First-principles data

second intermediate in the aqueous cleavage of the Si-O bond of Si(C6H5)(OH)2-OSiH3 (a cluster model of a low-k film or a silane's monolayer) by HF with H3O⁺, 3 further explicit waters, etchant at 1 mol/L, its parts already together, associative path; at this point: adduct by ωB97M-V/SMD//B3LYP-D4 -> Si-O Wiberg bond order (bond to the leaving group) 0.38, intrinsic atomic orbital charge on the central Si 1.84 e, intrinsic atomic orbital charge on the leaving O -0.85 e, Si-F Wiberg bond order (new bond) 0.53